DFT results

amorphous InGaZnO4 of low density (5.24 g/cm³), O atom (bonded to 2 In and 1 Ga; 3.78 Å from the defect) at interstitial H (charge -1; as H on metal; nearest metals Ga at 1.6 Å, In at 2.7 Å, Ga at 2.7 Å, Ga at 2.9 Å and Zn at 2.9 Å) by DFT-r2SCAN (remark: such values missed their lab check; a learned potential made the glass; usually not the lowest form at this charge) => ¹⁷O quadrupolar coupling constant C_Q 3.28 MHz, electric field gradient asymmetry parameter 0.32